Calculated properties

* Mg2SSe [P3m1], at 4 GPa: PBE directionally averaged hole effective mass (harmonic mean) 0.656 m_e